DFT results

[r2SCAN] cubic CsGaO2 [Fd-3m]: magnetization M = 0.00 Bohr magnetons per atom
[HSE06+D3] monoclinic Sb2Se5Zr [C2/m]: magnetization M = 0.00 Bohr magnetons per atom
[r2SCAN] ZrNbSi [I4/mmm]: magnetization M = 0.00 Bohr magnetons per atom
[r2SCAN] Na2Au [Cmcm]: magnetization M = 0.00 Bohr magnetons per atom
[r2SCAN] rhombohedral AlCLi [R-3m]: magnetization M = 0.00 Bohr magnetons per atom
[HSE06+D3] cubic potassium hexabromopalladate [Fm-3m]: magnetization M = 0.00 Bohr magnetons per atom
[HSE06] spinel zinc gallium oxide: magnetization M = 0.00 Bohr magnetons per atom
[r2SCAN] trigonal AlFe2 [P-3m1]: magnetization M = 1.60 Bohr magnetons per atom
[PBEsol] hexagonal GeHfRh [P-62m]: magnetization M = 0.00 Bohr magnetons per atom
[PBEsol] NiSiSe [Pca21]: magnetization M = 0.00 Bohr magnetons per atom
[r2SCAN+rVV10] trigonal manganese(III) bromide [P31]: magnetization M = 1.00 Bohr magnetons per atom
[HSE06] tetragonal AsMgNTh [P4/nmm]: magnetization M = 0.00 Bohr magnetons per atom